- cubic Nb$_{6}$SbTe (111) in No. 200, Sb-terminated, with 3 Nb beneath: r2SCAN meta-GGA work function 4.05 eV
- triclinic KPrS$_{2}$O$_{8}$ in No. 2, point defect $\mathrm{Vac_{K}}^{×}$, potassium chemical potential at its upper limit: r2SCAN meta-GGA ΔE$_{f}$ without atomic relaxation 6.60 eV, change in total magnetization ΔM (4f moments not counted) 1 μB
- NiAs-type CuSn in P63/mmc, (0001) surface, ending in half a plane of Cu over Sn: r2SCAN meta-GGA γ$_{surf}$ 1.12 J m-2
- monoclinic BaAlNbO$_{5}$ (barium aluminum niobium oxide) in No. 15, point defect $\mathrm{Vac_{Al}}$: r2SCAN with HSE06 band edges (+3/+2) CTL above the VBM 1.34 eV, (+3/+2) CTL below the CBM 3.14 eV
- NiAs-type MnSb (10$\bar{1}$0) in No. 194, Sb-terminated, with 2 Mn beneath: r2SCAN meta-GGA displacement of surface antimony atoms away from the middle of the slab -0.04 Å
- hexagonal LaSeF in No. 194, point defect $\mathrm{Br_{Se}}$, under the most favorable growth conditions for the defect: r2SCAN with HSE06 band edges E$_{f}$(q = +1, E$_{F}$ = E$_{VBM}$) -2.33 eV, E$_{f}$(q = 0, E$_{F}$ = E$_{VBM}$) 0.28 eV
- rhombohedral MgMnGa$_{2}$O$_{6}$ (magnesium manganese gallium oxide) in No. 146, (10$\bar{1}$7) face, O-terminated, with Mg (out of MgGa), O and Mn beneath, from the bulk band edges: HSE06 hybrid DFT electron affinity 3.99 eV
- Th3P4-type La$_{3}$Te$_{4}$ (110), La-terminated, with Te beneath and, on the other side, Te-terminated, with La beneath: r2SCAN+rVV10 average surface energy 0.76 J m-2, tensile surface stress averaged over both faces and all in-plane directions 0.2 N/m